Calculated properties

Crystal; System; Functional; On-site force constant of Ce (softest direction) [eV/Å²]; On-site force constant of Ce (intermediate direction) [eV/Å²]; On-site force constant of Ce (stiffest direction) [eV/Å²]
aluminum nitride AlN; Ce_Al, in the q = +1 charge state; HSE06; 20.4; 22.7; 22.7